reaction Ru(Me-amd)2(CO)2* → Ru(Me-amd)2(CO)* + CO* on Ru(0001) precovered with 12.6 Si per nm², 1.59 nm² cell, Me-amd: N,N'-dimethylacetamidinate
functional: RPBE//rev-vdW-DF2
remark: the layer has a lower arrangement that the search missed; the surface itself rearranges; the layer rearranges into a lower form than its reference; the search may have missed a lower arrangement of the layer; DFT didn't follow the whole path; it binds differently on the clean surface
difference in gas-referenced transition-state energy between the covered and clean surfaces (covered − clean): 1.79 eV

the reaction MoH2Cp2* + H* → MoHCp2* + H2* on Mo(110) precovered with 4.6 H per nm², 1.75 nm² cell
functional: optB88-vdW//rev-vdW-DF2
remark: the same calculation in rev-vdW-DF2 missed its lab check on clean surfaces' barriers; only an estimate, as no saddle converged; the clean surface's value is doubtful; the clean surface's cell may differ in width
difference in gas-referenced transition-state energy between the covered and clean surfaces (covered − clean): -0.72 eV